1. NdCsTe$_2$ [R$\bar{3}$m, #166], (10$\bar{1}$7) facet: r²SCAN surface energy 0.30 J/m2
2. Zr4Ni7Si8 [P-42m]: GGA-PBEsol net magnetic moment 0.00 μB/atom
3. GaNbMn$_2$ [Cmcm, #63]: r²SCAN bulk modulus 100 GPa
4. Zn$_2$EuBa$_2$ [I4/mmm, #139]: r²SCAN density 5.16 g/cm³, energy above competing phases 24 meV/atom, cohesive energy 2.02 eV/atom, states at Fermi level 0.92 per eV per atom
5. BiNa$_3$Te$_3$ [P2$_1$3, #198]: r²SCAN+rVV10 volume 30.4 Å³/atom
6. Hf$_{15}$PdO$_{32}$ [C2, #5]: r²SCAN formation energy -3.55 eV/atom
7. ZrNbGe [P4/nmm], (112) surface: r²SCAN surface energy 2.17 J/m2
8. Zn$_2$Sr$_3$As$_2$S$_2$ [R$\bar{3}$m, #166]: r²SCAN+rVV10 shear modulus 37 GPa, Young's modulus 93 GPa
9. TiVO4 [P21/m]: r²SCAN+rVV10 formation energy -3.00 eV/atom
10. HfRaSe$_3$ [C2/m, #12]: r²SCAN bulk modulus 37 GPa
11. LaAuO2 [R-3m]: HSE calculated band gap 3.73 eV
12. K$_4$Ga$_2$O$_7$ [P$\bar{1}$, #2]: r²SCAN volume 15.8 Å³/atom